Simulation summary

Calculations on a C atom (in C4H10AlO; bonded to H, O and 2 C) of the adsorbed product of the step N-H* + AlMe2(OiPr) → N-AlMe(OiPr)* + CH4 on (101) face of alpha-cristobalite (SiO2) bearing 4.9 NH2 groups per square nanometer (coverage 0.61 per nm²) with HSE06 ΔSCF on r²SCAN+rVV10 geometries (remark: its lab check passed, but had no case like this; one of several forms of this termination; the surface is metastable, as it has a lower form; the product may have lower forms) yield a core-level C 1s binding energy (from the vacuum level of the adsorbate-free surface, calibrated to one measured line) of 290.44 eV.